DFT results

Task: estimate the DFT (r2SCAN) result for cubic VCu₄Al in F4̄3m, No. 216.
Answer: bulk elastic modulus 145 GPa

Task: estimate the PBEsol+DMFT at 600 K, paramagnetic result for orthorhombic CuO in Cccm, No. 66 (double counting: following, kelvin: 600).
Answer: largest long-lived local moment of the paramagnet along a single axis from dynamical mean-field theory 0.8 μ_B and maximum DMFT instantaneous local moment √⟨m_z²⟩ 0.94 μ_B

Task: estimate the DFT (r2SCAN) result for hexagonal Hf₂OsAl₃ in P6₃/mmc, No. 194 (no spin).
Answer: calculated bandgap energy 0.0 eV

Task: estimate the DFT (PBE) result for rhombohedral Cs₂Al₂S₃Br₂ in R32, No. 155.
Answer: heat of formation -1.4 eV atom⁻¹

Task: estimate the HSEsol result for tetragonal TlAlSe₂ in I4̄2d, No. 122.
Answer: atomic volume 27 Å³ per atom

Task: estimate the DFT (r2SCAN) result for rhombohedral Li₂Mn₃O₄ in R3̄m, No. 166.
Answer: calculated bandgap energy 2.2 eV

Q: What does DFT (r2SCAN) give for orthorhombic GdMn₂ in Cmcm, No. 63?
A: The bulk elastic modulus is 50 GPa.

Q: What does DFT (r2SCAN) give for tetragonal Sr₄FeSnO₈ in P4/mmm, No. 123 (remark: the magnetic order is undecided)?
A: The total magnetic moment per atom is 0.3 μB per atom.